When KDy(C$_2$O$_4$)(SO$_4$)·H$_2$O (space group P2$_1$/c, No. 14) is calculated with r2SCAN+rVV10, the elastic constant C$_{44}$ is 45.4 GPa, the elastic constant C$_{55}$ is 27.4 GPa, the elastic constant C$_{66}$ is 31.6 GPa, the elastic constant C$_{15}$ is -7.1 GPa, the elastic constant C$_{25}$ is 4.7 GPa and the elastic constant C$_{35}$ is 0.3 GPa.

When potassium zirconate (space group Pnma, No. 62) is calculated with r²SCAN, the elastic constant C$_{11}$ is 147 GPa, the elastic constant C$_{12}$ is 14.4 GPa, the elastic constant C$_{13}$ is 33.2 GPa, the elastic constant C$_{22}$ is 88.8 GPa, the elastic constant C$_{23}$ is 36.0 GPa and the elastic constant C$_{33}$ is 63.2 GPa.

We ran r2SCAN+rVV10 on C$_{23}$H$_{34}$O$_3$ (space group P1, No. 1) and found that its elastic constant C$_{44}$ is 6.5 GPa, its elastic constant C$_{55}$ is 6.5 GPa, its elastic constant C$_{66}$ is 4.3 GPa, its elastic constant C$_{14}$ is 3.3 GPa, its elastic constant C$_{15}$ is -2.5 GPa and its elastic constant C$_{16}$ is 1.7 GPa.

We ran r²SCAN on PdPtB (space group Pmn2$_1$, No. 31) and found that its elastic constant C$_{11}$ is 291 GPa, its elastic constant C$_{12}$ is 157 GPa, its elastic constant C$_{13}$ is 169 GPa, its elastic constant C$_{22}$ is 257 GPa, its elastic constant C$_{23}$ is 219 GPa and its elastic constant C$_{33}$ is 241 GPa.